Task: estimate the r²SCAN+rVV10 result for NaBr (100) [Fm-3m] deposited on C (100) [Fd-3m].
Answer: minimum interfacial distance 2.59 Å

Q: What does r²SCAN+rVV10 give for P63/mmc Mo2GaC(0001) on P21/m Bi2In4S9(001)?
A: The minimum interfacial distance is 2.35 Å and the potential step due to the interface dipole is 2.39 eV.

Q: What does r²SCAN+rVV10 give for YH2 (111) [Fm-3m] deposited on ZnSiN2 (100) [Pna2_1]?
A: The minimum interfacial distance is 1.60 Å and the potential step due to the interface dipole is -1.07 eV.

Task: estimate the r²SCAN+rVV10 result for ZrN (100) [Fm-3m] deposited on Nd2O3 (0001) [P-3m1].
Answer: minimum interfacial distance 2.10 Å and potential step due to the interface dipole -0.423 eV

Q: What does r²SCAN+rVV10 give for ScPt3 (100) [Pm-3m] deposited on C (100) [Fd-3m]?
A: The minimum interfacial distance is 2.10 Å.

Q: What does r²SCAN+rVV10 give for Ag (110) [Fm-3m] deposited on IrP3 (110) [Im-3], lattice match 2?
A: The minimum interfacial distance is 2.56 Å and the potential step due to the interface dipole is -0.156 eV.

Task: estimate the r²SCAN+rVV10 result for Re (0001) [P6_3/mmc] deposited on YN (100) [Fm-3m].
Answer: minimum interfacial distance 2.10 Å and potential step due to the interface dipole 2.24 eV

Task: estimate the r²SCAN+rVV10 result for Au (111) [Fm-3m] deposited on CaHCl (001) [P4/nmm].
Answer: minimum interfacial distance 3.11 Å and potential step due to the interface dipole 0.722 eV

Q: What does r²SCAN+rVV10 give for YSi (010) [Cmcm] deposited on AlTaO4 (010) [Pbcn], lattice match 2?
A: The minimum interfacial distance is 2.24 Å and the potential step due to the interface dipole is -0.536 eV.

Task: estimate the r²SCAN+rVV10 result for LiZn (111) [Fd-3m] deposited on HfS2 (0001) [P-3m1].
Answer: minimum interfacial distance 2.27 Å and potential step due to the interface dipole -2.24 eV

Task: estimate the r²SCAN+rVV10 result for Al (100) [Fm-3m] deposited on MnS (100) [Fm-3m].
Answer: minimum interfacial distance 2.59 Å and potential step due to the interface dipole 0.408 eV

Task: estimate the r²SCAN+rVV10 result for YbPd (110) [Pm-3m] deposited on P2O5 (100) [Pnma].
Answer: minimum interfacial distance 2.49 Å and potential step due to the interface dipole -0.375 eV

Task: estimate the r²SCAN+rVV10 result for YSb (100) [Fm-3m] deposited on K2PdCl6 (100) [Fm-3m].
Answer: minimum interfacial distance 2.62 Å and potential step due to the interface dipole -0.971 eV

Q: What does r²SCAN+rVV10 give for Mo2C (010) [Pbcn] deposited on ZrTe (10-11) [P-6m2]?
A: The minimum interfacial distance is 2.19 Å.

Task: estimate the r²SCAN+rVV10 result for Nb3Au (110) [Pm-3n] deposited on ScNiBi (110) [F-43m].
Answer: minimum interfacial distance 2.50 Å and potential step due to the interface dipole 0.170 eV

Q: What does r²SCAN+rVV10 give for Fm-3m TiN(100) on I41/amd TaBO4(110)?
A: The minimum interfacial distance is 2.03 Å and the potential step due to the interface dipole is -1.86 eV.

Q: What does r²SCAN+rVV10 give for Rh (111) [Fm-3m] deposited on LaOS (110) [Cmce]?
A: The minimum interfacial distance is 2.24 Å and the potential step due to the interface dipole is 1.50 eV.

Task: estimate the r²SCAN+rVV10 result for NiAl (110) [Pm-3m] deposited on MgMoN2 (10-12) [P6_3/mmc].
Answer: minimum interfacial distance 1.94 Å and potential step due to the interface dipole 0.471 eV

Q: What does r²SCAN+rVV10 give for Nb4AlC3 (0001) [P6_3/mmc] deposited on CuI (111)A [F-43m]?
A: The minimum interfacial distance is 2.65 Å and the potential step due to the interface dipole is 0.688 eV.

Q: What does r²SCAN+rVV10 give for Pmmn Cu3Sn(001) on Pm-3m CsPbCl3(100)?
A: The minimum interfacial distance is 2.53 Å and the potential step due to the interface dipole is 0.314 eV.

Task: estimate the r²SCAN+rVV10 result for Pt (111) [Fm-3m] deposited on Al2O3 (0001) [R-3c].
Answer: minimum interfacial distance 2.48 Å and potential step due to the interface dipole 1.56 eV

Task: estimate the r²SCAN+rVV10 result for Fm-3m Pd(100) on C2/c Rb2PaF7(11-1).
Answer: minimum interfacial distance 2.24 Å and potential step due to the interface dipole 1.37 eV

Task: estimate the r²SCAN+rVV10 result for P6222 NbSi2(10-10) on P42/nmc ZrO2(101).
Answer: minimum interfacial distance 1.99 Å and potential step due to the interface dipole -0.444 eV

Q: What does r²SCAN+rVV10 give for R-3m PtCoO2(01-12) on Pmn21 Cu2ZnSiS4(010)?
A: The minimum interfacial distance is 2.31 Å and the potential step due to the interface dipole is 0.347 eV.

Task: estimate the r²SCAN+rVV10 result for BaTiO3 (010) [Amm2] deposited on Sc4C3 (110) [I-43d].
Answer: minimum interfacial distance 1.92 Å

Q: What does r²SCAN+rVV10 give for CaCd2P2 (0001) [P-3m1] deposited on Si (111) [Fd-3m]?
A: The minimum interfacial distance is 2.32 Å.

Q: What does r²SCAN+rVV10 give for TaO2 (100) [P4_2/mnm] deposited on HfO2 (110) [Fm-3m], lattice match 3?
A: The minimum interfacial distance is 1.85 Å and the potential step due to the interface dipole is 2.67 eV.

Task: estimate the r²SCAN+rVV10 result for Fm-3m Rh(111) on P63/mmc MoS2(0001).
Answer: minimum interfacial distance 2.31 Å and potential step due to the interface dipole 0.188 eV

Task: estimate the r²SCAN+rVV10 result for Fm-3m Pt(100) on P4/nmm BiOI(001).
Answer: minimum interfacial distance 2.74 Å and potential step due to the interface dipole 1.19 eV

Task: estimate the r²SCAN+rVV10 result for Pm-3m CsPbBr3(110) on Pn-3m Cu2O(110).
Answer: minimum interfacial distance 2.24 Å

Task: estimate the r²SCAN+rVV10 result for Re (0001) [P6_3/mmc] deposited on LiOH (001) [P4/nmm].
Answer: minimum interfacial distance 2.26 Å and potential step due to the interface dipole 3.07 eV

Task: estimate the r²SCAN+rVV10 result for V2B3 (010) [Cmcm] deposited on Sr3Ti2O7 (001) [I4/mmm].
Answer: minimum interfacial distance 1.94 Å and potential step due to the interface dipole 2.64 eV